According to PBEsol ΔSCF on r²SCAN+rVV10 geometries, an In atom (bonded to 3 N, and to 2 O of the surface) of intact adsorbed In(NMe2)3 on InGaZnO₄ (amorphous, bare surface) (coverage 0.86 per nm²) (remark: not checked against measurements; one small patch, and a learned potential made the glass) has a core-level In 3d5/2 binding-energy shift (relative to In bonded to 3 N in gaseous In(NMe2)3) of 0.44 eV.